DFT results

We ran PBEsol on a neutral N interstitial in CaNi3Si2 [P6/mmm] (36-atom cell) and found that its DOS near E_F (about ±0.4 eV) is 0.512 states/eV per atom.
We ran r²SCAN on Pd₄Cd₄Ag [Imm2] and found that its DOS near E_F (about ±0.4 eV) is 0.281 states/eV per atom and its mixing energy relative to Pd₄Ag₅ and Pd₄Cd₅ in the I4/mmm structure is -29.33 meV per atom.
When Y substituting for Ba (14-fold site) in Ba5Ga5Sn [P-6m2] (1 in 15) is calculated with r²SCAN, the DOS near E_F (about ±0.4 eV) is 0.362 states/eV per atom.
We ran HSE06 on neutral vanadium on the Ge site (next to 5 Ge, 3 Mo and 2 V) in V₂MoGe₆ [C222] (cell size N_atoms = 36) and found that its DOS near E_F (about ±0.4 eV) is 0.354 states/eV per atom.
We ran r2SCAN+D3(BJ)-ATM on Ge substituting for Ga in LaZn5Ga2 [Immm] (1 in 8) and found that its DOS near E_F (about ±0.4 eV) is 0.248 states/eV per atom.
When the neutral V_Rh defect in La₂Rh₃Ge [P6₃/mmc] (cell size N_atoms = 36) is calculated with PBEsol, the DOS near E_F (about ±0.4 eV) is 0.667 states/eV per atom.
When a neutral Se vacancy (site 4 of 4) in TiSnPt2Se8 [C2/m] (24-atom cell) is calculated with v2-sregTM, the DOS near E_F (about ±0.4 eV) is 0.243 states/eV per atom.
When the Cu_Mg defect (14-fold site) in Mg₂Au₄AgZn [P4/mmm] (1 of 8 replaced) is calculated with HSE06, the DOS near E_F (about ±0.4 eV) is 0.250 states/eV per atom.
We ran PBEsol on vanadium substituting for Ti in D022 TiAl₃ (1 of 9 replaced) and found that its DOS near E_F (about ±0.4 eV) is 0.438 states/eV per atom.
When Mn substituting for Fe in Ru4FeAl3 [P4/mmm] (1 in 4) is calculated with PBEsol, the DOS near E_F (about ±0.4 eV) is 0.607 states/eV per atom, the spin polarization near the Fermi level is 0.28 %, the total magnetic moment per cell is 0.191 μB and the maximum local spin moment is 2.440 μB.
We ran HSE06 on Al substituting for Zn (5-fold site) in Sr2ScPt4Zn3 [C222] (1 in 9) and found that its DOS near E_F (about ±0.4 eV) is 0.344 states/eV per atom.
We ran LDA on the Tl_Al defect in SrInAlGe₂ [P3m1] (1 of 9 replaced) and found that its DOS near E_F (about ±0.4 eV) is 0.167 states/eV per atom.
When Mn substituting for Pt in PtIn2 [Fm-3m] (1 in 8) is calculated with r²SCAN, the DOS near E_F (about ±0.4 eV) is 0.389 states/eV per atom, the spin polarization near the Fermi level is -4.91 %, the total magnetic moment per cell is 3.636 μB and the maximum local spin moment is 3.847 μB.
When the B_P defect (3-fold site) in Ba₃Cu₄P₄ [P3̄m1] (1 of 12 replaced) is calculated with r2SCAN+SOC, the DOS near E_F (about ±0.4 eV) is 0.493 states/eV per atom.
We ran r²SCAN on Pd₅Pt₃Si [Imm2] and found that its DOS near E_F (about ±0.4 eV) is 0.943 states/eV per atom.
We ran rMS-RPBEl on FeAl3Si2 [Pbcn] and found that its DOS near E_F (about ±0.4 eV) is 0.264 states/eV per atom.